near-interface C interstitial in nitrided SiO$_2$/4H-SiC on the polar faces, 0.4 Å into the 4H-SiC from interface 1, the Si face, (0001), of 4H-SiC against nitrided SiO2, bonded to 4 Si at charge +2, bonded to 4 Si at charge -2 | HSE (remark: one site in one model; the defect moves or rebonds away from this site; this method missed its lab check; includes rebonding) | ε$_{vert}$(-2 → -1) − E$_{VBM}$ of 4H-SiC: 1.98 eV | E$_{rel}$ (q: -2 → -1, after the vertical transition): 0.79 eV | total mass-weighted displacement, -1/-2: 2.6 amu^½ Å